Simulation summary

- the gas-phase dissociative electron attachment e⁻ + MoCl3(NMe2) → MoCl3 + NMe2⁻: PBE0-D3(BJ)//ωB97X-D3(BJ) (remark: not checked against measurements) 0 K thermochemical threshold energy 2.40 eV
- gas-phase ion-pair formation e⁻ + Cu(dmap)2 → Cu(dmap)⁻ + dmap⁺ (rearranged) + e⁻, dmap: 1-dimethylamino-2-propoxo: r2SCAN-D4//ωB97X-D3(BJ) (remark: not checked against measurements) 0 K thermochemical threshold energy 8.30 eV
- gas-phase dissociative electron attachment e⁻ + TaF5(OMe2) → TaF5⁻ + Me2O: ωB97M-V//ωB97X-D3(BJ) (remark: not checked against measurements) 0 K thermochemical threshold energy -0.05 eV
- dissociative electron ionisation of an isolated GeHF molecule giving neutral GeF, H⁺ and 2 outgoing electrons: ωB97M-V//ωB97X-D3(BJ) (remark: not checked against measurements) 0 K thermochemical threshold energy 16.26 eV